First-principles data

Formula & Symmetry & System & Functional & Remark & Lowest principal value of the force dipole tensor at defect charge q = 0 (positive when it dilates the crystal) [eV] & Median of the three elastic dipole tensor eigenvalues for the defect with charge 0 (positive when the crystal tends to expand) [eV] & Highest principal component of the elastic dipole tensor, P$_{max}$ (charge state 0, positive for expansion of the host) [eV] \\
\hline
o-HfO$_2$ & #29 & Y-N pair ($\mathrm{Y_{Hf}}$–$\mathrm{N_{O}}$), ground-state configuration in each charge state & DD-r2SCAN & not checked against measurements & 5.4 & 17.6 & 24.1 \\